First-principles data

[DFT (PBEsol)] tetragonal Nb8Ru3Zn (P4/mmm): compression modulus = 214 GPa